formula; symmetry; theory; remark; result
RbMnF4·H2O; No. 15; r²SCAN+U; -; "stiffness coefficient c44 8.8 GPa; stiffness coefficient c55 17.0 GPa; stiffness coefficient c66 17.3 GPa; stiffness coefficient c15 16.9 GPa; stiffness coefficient c25 1.9 GPa; stiffness coefficient c35 9.3 GPa"
TlAgMgCl6; No. 163; r²SCAN+rVV10; -; DOS-weighted average of E − E_VBM over occupied Cl 3p states -2.43 eV
AuInAl; No. 129; DFT-r2SCAN; metallic, and in good metals electrons carry most of the heat; "B/G 2.77; longitudinal sound velocity 3.93 km/s; shear sound velocity 1.94 km/s; average elastic wave velocity vm 2.18 km/s; Debye temperature (ΘD) 236 K; minimum phonon thermal conductivity 0.58 W/m·K"
CoNiIr; No. 44; DFT-r2SCAN; -; formation energy per atom 0.04 eV per atom
RbSiH5; No. 46; DFT-r2SCAN; -; atomic volume 13.5 Å³ per atom
Sr4SiAs4; No. 137; r²SCAN+rVV10; -; atomic volume 28.5 Å³ per atom
WPt5; No. 65; DFT-r2SCAN; -; "partial DOS of W 5d states at EF per eV and W atom 1.23; partial DOS of Pt 5d states at EF per eV and Pt atom 0.66"
monoclinic Rb2KYF6; -; DFT-r2SCAN; -; "average partial charge on rubidium by Bader partitioning 0.91 e; average partial charge on potassium by Bader partitioning 0.89 e; average partial charge on yttrium by Bader partitioning 2.36 e; average partial charge on fluorine by Bader partitioning -0.84 e"
Sr3NiZn3; No. 12; DFT-r2SCAN; -; atomic volume 26.8 Å³ per atom
BaNi2Ge2; Pnma; DFT-r2SCAN; metallic, and in good metals electrons carry most of the heat; "B/G 1.84; longitudinal sound velocity 4.16 km/s; shear sound velocity 2.34 km/s; average elastic wave velocity vm 2.60 km/s; Debye temperature (ΘD) 283 K; minimum phonon thermal conductivity 0.66 W/m·K"
ScRh3C; No. 221; DFT-r2SCAN; -; "elastic shear modulus 94.6 GPa; modulus of elasticity 250 GPa; Poisson coefficient 0.32; density ρ 9.01 g/cm³; K 232 GPa; elastic anisotropy index Aᵁ 0.07"
NaLi2CeBi2; P-3m1; r²SCAN+rVV10 shifted to the HSE06 gap; -; "calculated onset energy in excess of the band gap Eg 0.42 eV; optical absorption edge at 10 μm⁻¹ (direct transitions only) 1.23 eV; direct-transition absorption coefficient α(589 nm) 51 per μm; theoretical maximum power conversion efficiency of a 0.5 μm thick solar cell from direct absorption 12.4 %"